First-principles data

We ran ωB97X-D3(BJ) on the gas-phase silylation Mo(CH2CHCH2)Cp(CO)2 + SiH4 → Mo(SiH3)Cp(CO)2 + CH3CHCH2 (remark: an atom bridges the metal and another atom in the product) and found that its r_Mo–Si (new bond in product 1) is 2.31 Å, its Mayer bond order between the newly bonded Mo and Si atoms in the first product is 1.09 and its Hirshfeld charge of Mo in the first product is 0.25 e.